First-principles data

We ran r²SCAN on a random mixed crystal of Sr$_{0.35}$Ba$_{0.65}$WO$_4$ (space group I4$_1$/a) and found that its heat of mixing is 6.1 meV/atom, its ΔH$_{mix}$/[x(1 − x)] is 0.161 eV per shared site, its density is 6.34 g/cc and its excess volume over the linear Vegard interpolation between end members is 0.1 %.
We ran PBE0 on the C-vacancy pair (C$_\text{Al}$–Vac$_\text{O}$) in alpha-Al$_2$O$_3$ (remark: C_Al–v_O(+3) may not be converged; C_Al–v_O can rearrange into a lower defect) and found that its pairing energy (C$_\text{Al}^{•}$ + Vac$_\text{O}^{••}$ -> (C$_\text{Al}$-Vac$_\text{O}$)$^{•••}$, positive means attraction) is 0.60 eV.
We ran HSE06 on a random mixed crystal of Al$_{0.75}$Mo$_{0.25}$P (space group F$\bar{4}$3m) and found that its calculated energy gap is 0.51 eV.
We ran r2SCAN+rVV10 with HSE06 band edges on Zn at an interstitial site (Zn$_\text{i}$) in 2H-MoS$_2$ (space group P6$_3$/mmc) (defect formation energy minimized over growth conditions) (remark: further charges may be stable) and found that its E$_{form}$ (E$_F$ at midgap) is 1.89 eV.
When Li on the Al site (Li$_\text{Al}$) in monoclinic AlLiO$_6$Si$_2$ (space group C2/c) (defect formation energy minimized over growth conditions) is calculated with r2SCAN with HSE06 band edges (remark: further charges may be stable), the formation energy E$_f$ of the defect with charge 0 for a Fermi level at the top of the valence band is 4.59 eV, the formation energy E$_f$ of the defect with charge -1 for a Fermi level at the top of the valence band is 4.93 eV and the formation energy E$_f$ of the defect with charge -2 for a Fermi level at the top of the valence band is 7.66 eV.
We ran r2SCAN with HSE06 band edges on Li on the Mg site (Li$_\text{Mg}$) in trigonal H$_6$MgSr$_2$ (space group P$\bar{3}$m1) (equilibrated with the crystal's decomposition phases) and found that its formation energy E$_f$ of the defect with charge +1 for a Fermi level at the top of the valence band is 0.16 eV and its formation energy E$_f$ of the defect with charge -1 for a Fermi level at the top of the valence band is 3.09 eV.
When H at an interstitial site (H$_\text{i}$) in monoclinic Ga$_2$S$_3$ is calculated with HSE06, the transition level (+/-) above E$_v$ is 2.11 eV and the transition level (+/-) below E$_c$ is 0.83 eV.
When the (10$\bar{1}$1) facet of rhombohedral FeNiSb$_2$Ti$_2$ (space group R3m) (terminated by Fe over Ti, from the bulk band edges) is calculated with r²SCAN, the CBM depth below vacuum is 2.72 eV.
We ran r²SCAN on the (001) facet of monoclinic Ca$_2$GeIr$_2$ (space group C2/c) (terminated by Ge over Ca) and found that its work function Φ is 3.51 eV.
We ran r2SCAN with HSE06 band edges on H at an interstitial site (H$_\text{i}$) in orthorhombic AlO$_4$RbSi (space group Pna2$_1$) (defect formation energy minimized over growth conditions) and found that its formation energy E$_f$ of the defect with charge +1 for a Fermi level at the top of the valence band is -1.47 eV, its formation energy E$_f$ of the defect with charge 0 for a Fermi level at the top of the valence band is 3.04 eV and its formation energy E$_f$ of the defect with charge -1 for a Fermi level at the top of the valence band is 6.54 eV.
We ran r2SCAN+rVV10 on the (101) facet of tetragonal As$_4$Cd$_2$SiSn (space group I$\bar{4}$) (terminated by As over Cd, from the bulk band edges) and found that its ionization potential (IP) is 5.12 eV.
We ran r²SCAN on tetragonal CuGe$_2$Hf (space group P4/nmm) and found that its ΔH$_f$ is -0.41 eV per atom.
When C on the O site (C$_\text{O}$) in rhombohedral O$_{12}$Sc$_6$W (space group R$\bar{3}$) (site (0.02, 0.18, 0.88), multiplicity 18, Wyckoff letter f) is calculated with HSE06 (remark: further charges may be stable), the transition level (4+/0) above E$_v$ is 2.87 eV, the transition level (4+/0) below E$_c$ is 1.79 eV, the transition level (0/2-) above E$_v$ is 3.07 eV and the transition level (0/2-) below E$_c$ is 1.59 eV.
When the (010) surface of Rb2CrO4 (space group Pnma) (ending in O over Rb2CrO2, from the bulk band edges) is calculated with r²SCAN, the ionization potential (IP) is 6.64 eV.
When the (100) facet of triclinic Sr$_2$P$_4$O$_{12}$·6H$_2$O (space group P$\bar{1}$) (terminated by OH$_2$ (out of PO$_3$H$_2$) over Sr, O, 2 O, PO$_2$ (out of PO$_3$H$_2$) and H) is calculated with r²SCAN, the outward relaxation of surface O atoms relative to the slab center is -0.42 Å.
When the Al-vacancy pair (Al$_\text{Zn}$–Vac$_\text{Se}$) in zinc blende SeZn (space group F$\bar{4}$3m) is calculated with r²SCAN, the pairing energy (Al$_\text{Zn}^{•}$ + Vac$_\text{Se}^{••}$ -> (Al$_\text{Zn}$-Vac$_\text{Se}$)$^{•••}$, positive means attraction) is -1.31 eV and the pairing energy (Al$_\text{Zn}^{•}$ + Vac$_\text{Se}^{×}$ -> (Al$_\text{Zn}$-Vac$_\text{Se}$)$^{•}$, positive means attraction) is -0.03 eV.
When the (001) facet of tetragonal CuGa$_4$InSe$_8$ (space group P$\bar{4}$2m) (terminated by a half-occupied layer of Cu over 2 Se) is calculated with r2SCAN+rVV10, the scalar surface stress ½ Tr f (positive if tensile) is 0.1 N/m.
We ran r²SCAN on a neutral Sb vacancy defect (Vac$_\text{Sb}$) in arsenopyrite-type RuSbTe (Sb-rich regime) and found that its unrelaxed formation energy E$_f$ is 3.75 eV and its change in net magnetic moment is 0.9 Bohr magnetons.
When the (11$\bar{2}$1) facet of hexagonal AlNiZr (space group P$\bar{6}$2m) (terminated by NiAl over Zr) is calculated with r²SCAN, the work function Φ is 4.39 eV.
We ran HSE06 on the F-Si pair (F$_\text{O}$–Si$_\text{Hf}$) in monoclinic HfO$_4$Zr (space group Pc) (ordered alloy) (remark: some electrons of F_O–Si_Hf(-2) may be the host's own; some electrons of Si_Hf(-2) may be the host's own) and found that its pairing energy (F$_\text{O}^{×}$ + Si$_\text{Hf}$′′ -> (F$_\text{O}$-Si$_\text{Hf}$)′′, positive means attraction) is 0.80 eV.
We ran r²SCAN on a neutral N vacancy defect (Vac$_\text{N}$) in monoclinic Al$_3$N$_4$Sc (space group Cm) (Wyckoff 2a, (x, y, z) = (0.56, 0, 0.25), N-rich chemical potentials) and found that its unrelaxed formation energy E$_f$ is 4.90 eV and its change in net magnetic moment is 1 Bohr magnetons.
When the (11-21) surface of Ge2Sb2S5 (space group P-3m1) (ending in S over Ge) is calculated with r2SCAN+rVV10, the scalar surface stress ½ Tr f (positive if tensile) is 0.4 N/m.
We ran r²SCAN on Sn on In's site next to a vacancy of O in bixbyite In2O3 (space group Ia-3) and found that its transition level (3+/+) above E$_v$ is 1.31 eV.
When Al on Be's site in MgBe2Te3 (space group Cc) (site 4a at 0.5 0.24 0.99) is calculated with DD-RSH-CAM (remark: further charges may be stable), the transition level (+/-) above E$_v$ is 2.53 eV and the transition level (+/-) below E$_c$ is 0.57 eV.